Calculated properties

Calculations on an AbA CaC-stacked parallel heterobilayer of WS2 atop MoS2 (sites lettered from the bottom, anions in capitals, strained to a common lattice, doped by two symmetric gates, carriers at 300 K, atoms held fixed, steps are vacuum above minus below, each extrapolated to the plane midway between the outermost atoms) with r2SCAN+rVV10 (remark: this method missed its lab check) yield a potential step at a hole density of 3×10¹³ cm⁻² of 124.1 mV, a potential step at a hole density of 1×10¹³ cm⁻² of 100.6 mV, a potential step at a hole density of 0.3×10¹³ cm⁻² of 90.2 mV, an electrostatic potential difference across the undoped stack of 85.3 mV, a potential step at an n-type carrier density of 0.3×10¹³ cm⁻² of 115.5 mV and a potential step at an n-type carrier density of 1×10¹³ cm⁻² of 185.7 mV.

With r2SCAN, we obtain for an O atom (neighbours Ga at 1.87 Å (which has 5 O), Zn at 2.05 Å (4 O), In at 2.14 Å (6 O), Zn at 2.17 Å (5 O); 3.65 Å from the defect) at interstitial H (charge -1; as H on metal; nearest metals In at 1.9 Å, Zn at 1.9 Å, Zn at 2.5 Å, In at 3.2 Å and In at 3.3 Å) in amorphous InGaZnO4 generated with a cooling rate of 3 K/ps (remark: such values missed their lab check; a learned potential made the glass; usually not the lowest form at this charge; includes a lasting rearrangement of the glass; the sign means little, as η is near 1) an oxygen-17 quadrupolar coupling C_Q of 3.49 MHz and a quadrupolar asymmetry of 0.91.

Calculations on Nb migration by the vacancy mechanism in Nb2N (space group P-31m) (self-diffusion) with optB86b-vdW on r2SCAN geometries (remark: not checked against measurements; activation energies built on it missed their lab check) yield an activation energy for migration within the (001) plane of 3.09 eV and an E_m (3D), upper bound of 3.66 eV.

With transition-state theory on rev-vdW-DF2//r2SCAN+rVV10, we obtain for the reaction O-H* + Ir(acac)3 → O-Ir(acac)2* + Hacac (Ir(acac)3 = tris(acetylacetonato)iridium) at a full inhibitor layer of (dimethylamino)trimethylsilane (bound by SiMe3(NMe2) + H* → SiC3H9* + C2H7N; 2.8 per nm²), less one molecule per cell, on amorphous SiO2 surface bearing 4.1 OH groups per nm² (1.45 nm² supercell, gas pressure 10 Pa) (remark: not checked against measurements; one patch of a glass that a learned potential made; the slab has a lower form; with estimated vibrations) an E_a for desorption of the gaseous product (Arrhenius, 250 °C) of 0.65 eV and a log10(k_des/s⁻¹) of the gaseous product at 250 °C of 11.5.

With ωB97M-V//ωB97X-D3(BJ), we obtain for gaseous Ru(CO)4(PF3) (name: tetracarbonyl(trifluorophosphine)ruthenium) a proportion of C 2p character in the extra electron's orbital in the optimised anion structure of 41 %, a proportion of O 2p character in the extra electron's orbital in the optimised anion structure of 22 %, a proportion of Ru 4d character in the extra electron's orbital in the optimised anion structure of 18 %, a proportion of C 2s character in the extra electron's orbital in the optimised anion structure of 10 %, a share of the attached electron's orbital in the relaxed anion not accounted for by the isolated atoms' occupied shells of 5 % and an excess-electron orbital RMS radius (optimised anion) of 1.9 angstrom.

With r2SCAN+rVV10, we obtain for rutile-phase TiO2 ((110) film strained 50% of the way to the lattice of WO2, space group Imma, the ideal rutile cell's axes a ≤ b) (remark: not checked against measurements) an a-axis lattice constant of 4.676 angstrom, a unit cell parameter b of 4.676 angstrom, a length of lattice vector c of 2.861 angstrom, a cell volume per formula unit of 31.27 Å³ and a maximum deviation of the cell angles from 90° of 1.5 deg.

Calculations on the surface step SiH3OC(CH3)(CHC(CH3)(O))* → SiH2OC(CH3)(CHC(CH3)(O))* + H* on the Mo(110) surface with r2SCAN+rVV10//rev-vdW-DF2 (remark: the same calculation in rev-vdW-DF2 missed its lab check; it probably has a faster way to split) yield an apparent activation energy relative to the gas-phase reactant of -4.82 eV.

With r2SCAN, we obtain for interstitial O in amorphous Ga-Zn oxide (Ga:Zn = 5:1) (at a site where it rests at charge 0 as a peroxide ion, with O bonded to Ga at 2.06 Å, Ga at 2.07 Å, and O bonded to Ga at 1.93 Å, Ga at 2.06 Å) (remark: a learned potential made the glass; not checked against measurements, and a related check on crystals missed; one site in one model) a (0/−2) CTL above the VBM of 0.71 eV.

Calculations on As on O's site in wurtzite ZnO (space group P63mc) (charge +1, spin 1, about C1 symmetry, nucleus: O with 4 Zn at 1.94 to 1.99 Å, 3.3 Å from the atom with the most spin) with r2SCAN on HSE06 geometries (remark: in a test radical the isotropic part was over 25% off the all-electron value) yield an isotropic ¹⁷O HFCC of -13.1 MHz and an A_dip(¹⁷O) (A∥ = A_iso + 2A_dip) of -5.57 MHz.

With RPBE, we obtain for aluminum (space group Fm-3m) ((001)[100] shear loading, all other σ_ij = 0) (remark: past the first instability in r2SCAN) a true stress in shear at 17.5% strain of 4.11 GPa and a true stress in shear at 21% strain of 3.98 GPa.

With r2SCAN, we obtain for a Zn atom (bonded to 5 O; 2.75 Å from the defect) at an O vacancy holding one H (charge +1; as H on metal; the missing O was bonded to 3 In and 1 Zn; nearest metals Zn at 1.9 Å, In at 2.2 Å, In at 2.6 Å, In at 2.7 Å and Zn at 2.7 Å) in amorphous ternary oxide containing indium and zinc in a mole ratio of 1 to 1 (remark: such values missed their lab check; a learned potential made the glass) a ⁶⁷Zn quadrupolar coupling constant C_Q of -16.2 MHz and a quadrupolar asymmetry of 0.76.

With PBEsol on r2SCAN geometries, we obtain for Mn substituting for In at the (110) antiphase boundary in indium arsenide (space group F-43m) (after a lateral shift from the ideal structure, charge state -1) (remark: not checked against measurements) a ΔE_seg (site adjacent to the fault plane, nearest position, negative = segregation favored) of 0.268 eV and an E_seg at the most stable site near the fault, negative for binding of -0.040 eV.

Calculations on substitutional Al on one Sc site 4.8 Å below the Sc-terminated ScSi(010) surface (axes c < a < b) with rev-vdW-DF2 (remark: this method missed its lab check on pure metals; run without spin, though it may be magnetic) yield a substitutional formation energy E_form (Al supplied by solid aluminum, Sc removed to solid scandium) of 2.42 eV.

With PBE0-D3(BJ)/SMD//B3LYP-D4, we obtain for neutral Si–N hydrolysis of Si(NHSiH3)F2-NHSiH3 (Si3N4 cluster model) in water (associative reaction in pure water with 3 more waters included explicitly) (remark: this method missed its lab check) a product-complex free energy at 25 °C, referenced to the free reactants of -19.0 kJ mol⁻¹.

With PBE0-D3(BJ)//ωB97X-D3(BJ), we obtain for the gas-phase reaction Ru(chd)(CO)2 + Si(NH2)(OSiH3)3 → RuH(NHSi(OSiH3)3)(chd)(CO)2 (second reactant: a molecular model of an amino group on oxide; surface modeled: silicon oxynitride; chd: 1,3-cyclohexadiene) (remark: not checked against measurements) an enthalpy of activation at 298 K (singlet pathway, from separated reactants) of 60.5 kJ mol⁻¹.

Calculations on a free-standing [001] nanowire (d = 0.59 nm) of iridium monosilicide (space group Pnma) (12-atom Ir6Si6 repeat unit, axial transport at 300 K) with PBEsol on rescaled r2SCAN geometries (remark: not checked against measurements; partly reconstructed from the ideal cut; its moments gain little, and may vanish with more k-points) yield a ballistic conductance of 2.37 G₀, a conductance per unit cross-section in the ballistic limit of 0.684 ×10¹⁵ S/m², a per-area ballistic conductance ratio (G/A)/(G/A)_bulk of 2.07, a ratio of electrical conductivity to that of the bulk for a common constant relaxation time of 3.09 and a G↑/(G↑ + G↓) in the ballistic limit (↑ = majority spin) of 58 %.

Calculations on the band of the Ge-H stretch of GeH3 bonded to Si (one mode per cell) at the reacting site after the step GeH4(g) → GeH3* + H* (at the two atoms of one dimer (bare Si and bare Si)) on clean Si0.5Ge0.5(001)-2×1 (A_cell = 2.5 nm²) with r2SCAN+rVV10 (remark: the product may have lower forms) yield a harmonic vibrational wavenumber ν̃ of 2133 cm⁻¹, an anharmonic wavenumber estimated from a Morse potential of 2055 cm⁻¹ and a harmonic wavenumber after deuteration (H → D) of 1520 cm⁻¹.

With LAK on r2SCAN geometries, we obtain for an O atom (neighbours Zn at 1.86 Å (which has 3 O), Zn at 1.90 Å (4 O), Zn at 1.91 Å (4 O); 2.55 Å from the defect) at interstitial H (charge 0; as H on metal; nearest metals Zn at 1.7 Å, Zn at 2.8 Å, Ga at 3.2 Å, Ga at 3.3 Å and Ga at 3.4 Å) in amorphous ternary oxide containing gallium and zinc in a mole ratio of 2 to 1 (remark: a learned potential made the glass; this form is never the stable one in HSE06) an atomic s spin population ρ_s in the PAW sphere of 0.005 electrons and a n_p↑ − n_p↓ within the atomic PAW sphere of 0.189 electrons.

With scalar-relativistic Hartree-Fock, we obtain for a neutral Na atom interacting with a neutral Ru atom in vacuum (lowest state found, impact parameter b = 0, vs. E_cm) (remark: not checked against measurements) a distance of closest approach r_0 at E = 1 eV of 2.211 angstrom, a distance of closest approach r_0 at E = 3 eV of 1.889 angstrom, a distance of closest approach r_0 at E = 10 eV of 1.550 angstrom, a distance of closest approach r_0 at E = 30 eV of 1.256 angstrom, a distance of closest approach r_0 at E = 100 eV of 0.965 angstrom and a distance of closest approach r_0 at E = 300 eV of 0.709 angstrom.

With r2SCAN+rVV10, we obtain for Si(OEt)4 adsorbed on hydroxylated α-Al2O3(0001), with 15.3 bridging OH per nm² (molecular adsorption, coverage 0.73 nm⁻²) an O-H(surf)···O hydrogen bond length (shortest, H···O) of 1.90 angstrom and a largest change in carbon-oxygen bond length on adsorption of 0.019 angstrom.

Calculations on gaseous H2CN (name: methaniminyl radical) with ωB97X-D3(BJ) yield a q_Hirshfeld(CH2 group) of 0.17 e, a Hirshfeld partial charge on nitrogen of -0.17 e, a sum of Hirshfeld atomic spin populations over the CH2 group of 0.17 and a Hirshfeld spin population ρ_spin(N) of 0.83.

Calculations on an O atom (bonded to 2 Ga and 1 Zn; 2.79 Å from the defect) at interstitial H (charge +1; as a hydroxyl; nearest metals Ga at 2.4 Å, In at 2.6 Å, Zn at 2.6 Å, Ga at 2.8 Å and In at 3.1 Å) in amorphous InGaZnO_x (In/Ga/Zn molar ratio 3/2/1) with LAK on r2SCAN geometries (remark: such values missed their lab check; a learned potential made the glass) yield an oxygen-17 quadrupolar coupling C_Q of 4.00 MHz.

Calculations on substitutional Na on the Ti site in tetragonal barium titanate with HSE06 (remark: the perfect host is probably unstable at 0 K; a charge may not be stable) yield a highest stable charge state of 1 e.

With PBE0-D3(BJ), we obtain for the gas-phase reaction BeCl2 → BeCl + Cl a reactant Be-Cl distance to the leaving group of 1.797 angstrom, a Σ(Wiberg-Mayer bond orders) to the leaving ligand of 0.52, a relaxed bond force constant k_relaxed for the bond that dissociates of 317 N/m, a Bader fragment charge of the leaving ligand before dissociation of -0.85 e and a bond snapping energy (electronic, unrelaxed fragments) of 535 kJ mol⁻¹.